DFT results

According to r2SCAN+U, MnBiLi4O6 (No. 5) has an electrons per atom (filled shells, O 2p) of 5.1 and a band centre from the valence band top (filled shells, O 2p) of -3.43 eV.
At the r2SCAN+rVV10 level, ThNaRbSe3 (No. 11) shows an electrons per atom (filled shells, Rb 4p) of 6.0, a band centre from the valence band top (filled shells, Rb 4p) of -10.15 eV, an electrons per atom (filled shells, Th 6d) of 2.3, an electrons per atom (filled shells, Th 5f) of 0.6, a band centre from the valence band top (filled shells, Th 5f) of -0.92 eV and an electrons per atom (filled shells, Se 4p) of 4.8.
According to r2SCAN, Zn2Cu9Ba3 (No. 71) has an electrons per atom (filled shells, Ba 5p) of 6.0, a band centre from the Fermi level (filled shells, Ba 5p) of -14.02 eV, an electrons per atom (filled shells, Cu 3d) of 9.8, a band centre from the Fermi level (filled shells, Cu 3d) of -3.04 eV, an electrons per atom (filled shells, Zn 3d) of 10 and a band centre from the Fermi level (filled shells, Zn 3d) of -7.52 eV.
According to r2SCAN, Zn3V2Zr4C3 (No. 15) has an electrons per atom (filled shells, Zr 4d) of 3.1, a band centre from the Fermi level (filled shells, Zr 4d) of -2.50 eV, an electrons per atom (filled shells, V 3d) of 3.9, a band centre from the Fermi level (filled shells, V 3d) of -2.09 eV, an electrons per atom (filled shells, Zn 3d) of 9.9 and a band centre from the Fermi level (filled shells, Zn 3d) of -7.15 eV.
According to r2SCAN, Au6PdCa (No. 123) has an electrons per atom (filled shells, Pd 4d) of 9.5, a band centre from the Fermi level (filled shells, Pd 4d) of -1.99 eV, an electrons per atom (filled shells, Au 5d) of 9.8 and a band centre from the Fermi level (filled shells, Au 5d) of -4.39 eV.
At the r2SCAN level, ZnCaGe (No. 187) shows an electrons per atom (filled shells, Zn 3d) of 10, a band centre from the Fermi level (filled shells, Zn 3d) of -7.65 eV, an electrons per atom (filled shells, Ge 4s) of 1.7, a band centre from the Fermi level (filled shells, Ge 4s) of -8.60 eV, an electrons per atom (filled shells, Ge 4p) of 4.3 and a band centre from the Fermi level (filled shells, Ge 4p) of -2.26 eV.
At the r2SCAN level, EuAl3(BO3)4 (C2) shows an electrons per atom (filled shells, B 2p) of 1.0, a band centre from the valence band top (filled shells, B 2p) of -4.86 eV, an electrons per atom (filled shells, O 2p) of 5.0 and a band centre from the valence band top (filled shells, O 2p) of -3.13 eV.
According to r2SCAN+rVV10, ThCeKTe6 (No. 38) has an electrons per atom (filled shells, K 3p) of 6.0, a band centre from the Fermi level (filled shells, K 3p) of -14.21 eV, an electrons per atom (filled shells, Ce 5d) of 2.2, an electrons per atom (filled shells, Ce 4f) of 1.1, a band centre from the Fermi level (filled shells, Ce 4f) of -0.56 eV and an electrons per atom (filled shells, Th 6d) of 2.5.
At the r2SCAN+rVV10 level, Mn3Cs2S4 (No. 72) shows an electrons per atom (filled shells, Cs 5p) of 6.0, a band centre from the valence band top (filled shells, Cs 5p) of -8.45 eV, an electrons per atom (filled shells, Mn 3d) of 5.4, a band centre from the valence band top (filled shells, Mn 3d) of -2.39 eV, an electrons per atom (filled shells, S 3p) of 5.1 and a band centre from the valence band top (filled shells, S 3p) of -2.65 eV.
According to r2SCAN+U+rVV10, RbMnIBr2 (P21/m) has an electrons per atom (filled shells, Rb 4p) of 6.0, a band centre from the valence band top (filled shells, Rb 4p) of -9.57 eV, an electrons per atom (filled shells, Mn 3d) of 5.2, a band centre from the valence band top (filled shells, Mn 3d) of -3.20 eV, an electrons per atom (filled shells, I 5p) of 5.6 and a band centre from the valence band top (filled shells, I 5p) of -0.85 eV.
At the r2SCAN+U level, NiFrO2 (No. 12) shows an electrons per atom (filled shells, Ni 3d) of 8.1, a band centre from the valence band top (filled shells, Ni 3d) of -2.92 eV, an electrons per atom (filled shells, O 2p) of 5.0 and a band centre from the valence band top (filled shells, O 2p) of -2.13 eV.
At the r2SCAN+U level, MoWCa2O6 (No. 12) shows an electrons per atom (filled shells, W 5d) of 3.3, a band centre from the valence band top (filled shells, W 5d) of -5.65 eV, an electrons per atom (filled shells, Mo 4d) of 4.1, a band centre from the valence band top (filled shells, Mo 4d) of -3.78 eV, an electrons per atom (filled shells, O 2p) of 5.1 and a band centre from the valence band top (filled shells, O 2p) of -4.79 eV.
According to r2SCAN+rVV10, La4SiTeS2 (No. 10) has an electrons per atom (filled shells, La 5d) of 2.1, an electrons per atom (filled shells, La 4f) of 0.2, a band centre from the Fermi level (filled shells, La 4f) of -2.16 eV, an electrons per atom (filled shells, Si 3p) of 3.0, a band centre from the Fermi level (filled shells, Si 3p) of -1.36 eV and an electrons per atom (filled shells, Te 5s) of 1.5.
According to r2SCAN, RhCoYSi2 (No. 119) has an electrons per atom (filled shells, Si 3p) of 2.9 and a band centre from the Fermi level (filled shells, Si 3p) of -3.90 eV.
According to r2SCAN, Co2Sc6Ge (No. 71) has an electrons per atom (filled shells, Sc 3d) of 1.9, a band centre from the Fermi level (filled shells, Sc 3d) of -1.51 eV, an electrons per atom (filled shells, Co 3d) of 8.0, a band centre from the Fermi level (filled shells, Co 3d) of -1.78 eV, an electrons per atom (filled shells, Ge 4s) of 1.5 and a band centre from the Fermi level (filled shells, Ge 4s) of -8.81 eV.
According to r2SCAN, Sn2CuPd4Ca (No. 166) has an electrons per atom (filled shells, Pd 4d) of 9.5, a band centre from the Fermi level (filled shells, Pd 4d) of -3.24 eV, an electrons per atom (filled shells, Cu 3d) of 9.8, a band centre from the Fermi level (filled shells, Cu 3d) of -2.45 eV, an electrons per atom (filled shells, Sn 5s) of 1.4 and a band centre from the Fermi level (filled shells, Sn 5s) of -8.02 eV.
According to r2SCAN+rVV10, Sn2HgMgAs4 (No. 82) has an electrons per atom (filled shells, Hg 5d) of 9.9, a band centre from the valence band top (filled shells, Hg 5d) of -6.86 eV, an electrons per atom (filled shells, Sn 5s) of 1.3, a band centre from the valence band top (filled shells, Sn 5s) of -8.00 eV, an electrons per atom (filled shells, Sn 5p) of 2.2 and an electrons per atom (filled shells, As 4s) of 1.7.
At the r2SCAN+rVV10 level, Tl2BiSbTe4 (P2/m) shows an electrons per atom (filled shells, Sb 5s) of 1.9, a band centre from the valence band top (filled shells, Sb 5s) of -8.92 eV, an electrons per atom (filled shells, Sb 5p) of 2.7, an electrons per atom (filled shells, Te 5s) of 1.8, a band centre from the valence band top (filled shells, Te 5s) of -11.11 eV and an electrons per atom (filled shells, Te 5p) of 4.3.
At the r2SCAN level, Y2AlSn (P21/m) shows an electrons per atom (filled shells, Sn 5p) of 3.1 and a band centre from the Fermi level (filled shells, Sn 5p) of -2.43 eV.
According to r2SCAN, PaTl3F8 (No. 221) has an electrons per atom (filled shells, Pa 5f) of 1.3, a band centre from the valence band top (filled shells, Pa 5f) of -2.71 eV, an electrons per atom (filled shells, F 2p) of 5.5 and a band centre from the valence band top (filled shells, F 2p) of -2.67 eV.
At the r2SCAN+U level, NiPbK2F6 (No. 59) shows an electrons per atom (filled shells, K 3p) of 6.0, a band centre from the valence band top (filled shells, K 3p) of -11.96 eV, an electrons per atom (filled shells, Pb 6s) of 1.9, a band centre from the valence band top (filled shells, Pb 6s) of -5.03 eV, an electrons per atom (filled shells, Pb 6p) of 0.7 and a band centre from the valence band top (filled shells, Pb 6p) of -4.06 eV.
According to r2SCAN+U, NiCoGeO4 (Imma) has an electrons per atom (filled shells, Ge 4p) of 1.0, a band centre from the valence band top (filled shells, Ge 4p) of -5.35 eV, an electrons per atom (filled shells, O 2p) of 5.1 and a band centre from the valence band top (filled shells, O 2p) of -3.77 eV.
According to r2SCAN, Sc3Co8In (P3m1) has an electrons per atom (filled shells, In 5p) of 2.8 and a band centre from the Fermi level (filled shells, In 5p) of -3.53 eV.
According to r2SCAN, Nb3Y2Ge4 (No. 62) has an electrons per atom (filled shells, Y 4d) of 2.2, a band centre from the Fermi level (filled shells, Y 4d) of -2.36 eV, an electrons per atom (filled shells, Nb 4d) of 4.3, a band centre from the Fermi level (filled shells, Nb 4d) of -2.01 eV, an electrons per atom (filled shells, Ge 4s) of 1.3 and a band centre from the Fermi level (filled shells, Ge 4s) of -8.96 eV.
At the r2SCAN level, InZnPd6 (No. 123) shows an electrons per atom (filled shells, Pd 4d) of 9.4, a band centre from the Fermi level (filled shells, Pd 4d) of -2.53 eV, an electrons per atom (filled shells, Zn 3d) of 10, a band centre from the Fermi level (filled shells, Zn 3d) of -6.92 eV, an electrons per atom (filled shells, In 5s) of 1.1 and a band centre from the Fermi level (filled shells, In 5s) of -6.18 eV.
According to r2SCAN, HgMgAcH (No. 129) has an electrons per atom (filled shells, Ac 6d) of 2.5, a band centre from the Fermi level (filled shells, Ac 6d) of -2.46 eV, an electrons per atom (filled shells, Ac 5f) of 0.4, a band centre from the Fermi level (filled shells, Ac 5f) of -2.48 eV, an electrons per atom (filled shells, Hg 5d) of 9.9 and a band centre from the Fermi level (filled shells, Hg 5d) of -7.74 eV.
At the r2SCAN+rVV10 level, Sr3P4 (No. 43) shows an electrons per atom (filled shells, P 3p) of 4.2 and a band centre from the valence band top (filled shells, P 3p) of -2.36 eV.
According to r2SCAN+U, RhNiBO5 (No. 2) has an electrons per atom (filled shells, Ni 3d) of 8.2, a band centre from the Fermi level (filled shells, Ni 3d) of -3.29 eV, an electrons per atom (filled shells, Rh 4d) of 6.9, a band centre from the Fermi level (filled shells, Rh 4d) of -3.72 eV, an electrons per atom (filled shells, B 2p) of 0.9 and a band centre from the Fermi level (filled shells, B 2p) of -5.95 eV.
At the r2SCAN+rVV10 level, C11H10ClNO3 (No. 4) shows an electrons per atom (filled shells, C 2p) of 2.7, a band centre from the valence band top (filled shells, C 2p) of -4.98 eV, an electrons per atom (filled shells, H 1s) of 0.6, a band centre from the valence band top (filled shells, H 1s) of -5.85 eV, an electrons per atom (filled shells, O 2p) of 4.7 and a band centre from the valence band top (filled shells, O 2p) of -3.84 eV.
At the r2SCAN+rVV10 level, UY3Rb4Te8 (No. 166) shows an electrons per atom (filled shells, Rb 4p) of 6.0, a band centre from the valence band top (filled shells, Rb 4p) of -12.33 eV, an electrons per atom (filled shells, Y 4d) of 1.8, an electrons per atom (filled shells, U 6d) of 2.0, an electrons per atom (filled shells, U 5f) of 3.2 and a band centre from the valence band top (filled shells, U 5f) of -0.15 eV.
According to r2SCAN, LiGaS2O8 (No. 12) has an electrons per atom (filled shells, Ga 4s) of 0.5, a band centre from the valence band top (filled shells, Ga 4s) of -8.49 eV, an electrons per atom (filled shells, Ga 4p) of 0.9, a band centre from the valence band top (filled shells, Ga 4p) of -6.75 eV, an electrons per atom (filled shells, S 3p) of 1.2 and a band centre from the valence band top (filled shells, S 3p) of -6.42 eV.
At the r2SCAN level, Ni2EuP2 (No. 139) shows an electrons per atom (filled shells, Eu 5d) of 2.2, an electrons per atom (filled shells, Eu 4f) of 6.7, a band centre from the Fermi level (filled shells, Eu 4f) of -0.44 eV, an electrons per atom (filled shells, Ni 3d) of 8.9, a band centre from the Fermi level (filled shells, Ni 3d) of -2.26 eV and an electrons per atom (filled shells, P 3p) of 3.6.